The ligand transfer F* + SiHCl(CH3)2 → Cl* + SiHF(CH3)2, which hands Cl to a top Al atom (originally bonded to 5 F) on AlF3 in the amorphous phase (1.39 nm^2 surface supercell) was studied in RPBE//r2SCAN+rVV10 (remark: not checked against measurements; one site of one small amorphous model), where its energy of the deepest minimum found relative to the separated reactants equals -0.62 eV and its ΔE from the most strongly bound state found to the isolated products equals 0.62 eV. Within HSE06-D3(BJ)//r2SCAN+rVV10, the ligand transfer F* + SiCl(CH3)3 → Cl* + SiF(CH3)3, which hands Cl to a top In atom (originally bonded to 6 F) on (01-12) InF3 surface (1.17 nm^2 surface supercell) (remark: not checked against measurements) is found to have an energy of the deepest minimum found relative to the separated reactants of -1.39 eV and a ΔE from the most strongly bound state found to the isolated products of 0.65 eV. The ligand transfer F* + HBr → Br* + HF, which hands Br to a top Zr atom (originally bonded to 6 F) on β-ZrF4(100) slab (1.54 nm^2 surface supercell) was studied in rev-vdW-DF2//r2SCAN+rVV10 (remark: not checked against measurements), where its energy of the deepest minimum found relative to the separated reactants equals -0.47 eV and its ΔE from the most strongly bound state found to the isolated products equals 0.75 eV. The ligand transfer F* + SiCl2(CH3)2 → Cl* + SiFCl(CH3)2, which hands Cl to a top Zn atom (originally bonded to 5 F) on (110) ZnF2 surface (1.65 nm^2 surface supercell) was studied in rev-vdW-DF2//r2SCAN+rVV10 (remark: not checked against measurements), where its energy of the deepest minimum found relative to the separated reactants equals -1.64 eV and its ΔE from the most strongly bound state found to the isolated products equals 0.92 eV.